Computed values

With HLE16, we obtain for rhombohedral BeMg3S2Se2 in R3m a calculated bandgap of 3.90 eV. Calculations on monoclinic Rb3KZn2Pb2 in Pm ((001) in-plane biaxial strain of -2.25%, no out-of-plane cell relaxation) with vdW-DF3-opt2 yield a calculated bandgap of 0.23 eV. Calculations on tetragonal Ta4Pd in I4/m (pressure: 2.5 GPa) with HSE06 hybrid DFT yield a calculated bandgap of 0.00 eV. With OFR2, we obtain for Ca2Cr2O5 in P4/mmm (on the lattice of Ca2Ti2O5) a calculated bandgap of 0.00 eV. With DFT (PBEsol), we obtain for ε-Ti2N in P42/mnm a calculated bandgap of 0.00 eV. With r2SCAN-L, we obtain for tetragonal AlGaSnBi2 in P4_2/mmc a calculated bandgap of 0.00 eV. Calculations on orthorhombic PbHgSe2 in Amm2 (pressure: 4 GPa) with rMS-RPBEl yield a calculated bandgap of 0.00 eV. As measured, unstrained Ga0.5In0.5Sb (alloy, F-43m) has a band gap of 0.34 eV. With SCAN, we obtain for tetragonal InGaSb2 in P4/mmm (uniaxial strain ε = +3% along [110]) a calculated bandgap of 0.00 eV. With HISS, we obtain for monoclinic C4O2S4 in P2_1/c (pressure: 1.5 GPa) a calculated bandgap of 3.80 eV. Calculations on cubic MoCu12 in Im-3 with DFT (PBEsol) yield a calculated bandgap of 0.00 eV. Calculations on monoclinic Ba2CaNbS6 in C2/m (pressure: 2 GPa) with DFT (PBEsol) yield a calculated bandgap of 0.00 eV. Calculations on tetragonal LiAg2TaSe4 in I-4 (uniaxial strain ε = -4.5% along [100]) with DFT (PBEsol) yield a calculated bandgap of 1.01 eV.